Calculations on the reaction Co(CO)3(NO) → Co(CO)2(NO)* + CO (neutral ligand's displacement) on α-cristobalite SiO₂(101) surface with a single-silanol density of 4.9 nm⁻² (1.63 nm² slab cell) with transition-state theory on rev-vdW-DF2//r2SCAN+rVV10 (remark: not checked against measurements) yield a log10 of the rate constant of crossing the barrier in s⁻¹ (from the adsorbed state, 300 °C) of 1.9 and a log10 of the rate constant of crossing the barrier in s⁻¹ (from the adsorbed state, 400 °C) of 3.7.